hydroxylated monoclinic HfO2(-111), with 2.3 terminal OH and 2.3 bridging OH per nm², reaction OH* + tBuOH → OtBu* + H2O (surface group's replacement), 1.31 nm² cell | r2SCAN+rVV10 | length of the newly formed Hf–O bond in the product: 1.97 angstrom